Computed values

thermal ALD of W on W(110) from WCl5, then O2, then H2, doses: 10 Pa for 2 s then 100 Pa for 10 s then 100 Pa for 10 s, with 5 s purges
functional: a mean-field microkinetic model on optB88-vdW//rev-vdW-DF2 (worse than guessing on published processes)
remark: this model missed its lab check; saturation is unsure, as dense layers rebuild the surface; no growth of W, with solid W17O47 favoured; that may be false, as this functional puts deposition too far uphill
net W gain per ALD cycle at a substrate temperature of 100 °C: 0.00 atoms/nm²
net W gain per ALD cycle at a substrate temperature of 200 °C: 0.00 atoms/nm²
net W gain per ALD cycle at a substrate temperature of 300 °C: 0.00 atoms/nm²
net W gain per ALD cycle at a substrate temperature of 400 °C: 0.00 atoms/nm²